TmNi10Si2 (P4/nmm, tetragonal) by DFT-r2SCAN → reflectance (450 nm) 59 %, reflectance (550 nm) 61 %, reflectance (633 nm) 61 %, reflectance (650 nm) 61 %